Computed values

[DFT (r2SCAN)] 4H-SiC in P63mc, Mg on Si's site next to Si on C's site, on the quasi-cubic site of C and the quasi-cubic site of Si, net spin 2 μB at charge +2 and 1 μB at charge +1, in a metastable form at charge +1 (remark: one charge is never the lowest (negative U); it has rearranged away from the named sites; such values missed their lab check): relaxation energy (charge +2, from the geometry of charge +1) = 0.35 eV, Huang Rhys factor (charge +2, from the geometry of charge +1) = 6.4, effective phonon energy (charge +2, along the +2/+1 configuration coordinate) = 46 meV, relaxation energy (charge +1, from the geometry of charge +2) = 0.32 eV, Huang Rhys factor (charge +1, from the geometry of charge +2) = 5.9, effective phonon energy (charge +1, along the +2/+1 configuration coordinate) = 45 meV